Calculated properties

Calculations on CaHgSe₂ (R3̄m, no. 166) with PBE0 yield a calculated smallest direct gap of 2.240 eV. With r²SCAN, we obtain for AlB2-type TaB₂ a lattice parameter a of 3.088 Å, a unit cell dimension c of 3.311 Å, a crystal density of 12.30 g/cc, a nearest-neighbor distance averaged over all atoms of 1.999 Å, a shortest B–neighbor distance in the first coordination shell of 1.783 Å and a longest B bond length in the first coordination shell of 1.783 Å. Experimentally, it has a = 3.09, c = 3.24 Å (C32) and a density of 12620 kg/m³ (hexagonal). With HSE12, we obtain for Heusler ZrPd₂In (remark: without LO-TO splitting) a highest-frequency Γ mode without LO–TO splitting of 169 cm-1. Calculations on Re₃FeB₄ (Pm, no. 6) with AM05 (remark: doubtful: it includes the strain energy of another functional's geometry) yield an enthalpy of formation of -0.2 eV atom⁻¹. With GGA-PBEsol, we obtain for Ag₂HgSiSe₃Te (Cm, no. 8) an electronic DOS in a window of about ±0.4 eV centered on the Fermi energy of 0.135 states/eV per atom. Calculations on Ba₄P₂O (Cmce, no. 64) (under biaxial strain of +0.5% in the (001) plane) with r²SCAN yield a volume of 32 Å3/atom. Calculations on TaNb2Mo3 (P4/mmm) (on the lattice of TaW2Mo3) with TPSS yield an electronic DOS in a window of about ±0.2 eV centered on the Fermi energy of 0.570 states/eV per atom. Calculations on rocksalt GaTe (ε_[111] = -3%, uniaxial) with WC yield an electronic DOS in a window of about ±0.2 eV centered on the Fermi energy of 0.407 states/eV per atom and an avg. Fermi velocity v_F of 11.15 10⁵ m/s. With GGA-PBEsol, we obtain for BaZnOSe (P6₃mc, no. 186) an electron band mass of 0.19 m_0. Calculations on SrAu₂MgGe (Imm2, no. 44) with GGA-PBEsol yield a bulk elastic modulus of 70 GPa. Calculations on WRu₄Al₃ (Pmmm, no. 47) with GGA-PBEsol (remark: without LO-TO splitting) yield a highest-frequency Γ mode without LO–TO splitting of 348 cm-1. Calculations on Hf2GaC (R-3m) with PET-MAD-S 1.6 (machine-learned potential) yield a volume of 16 Å3/atom.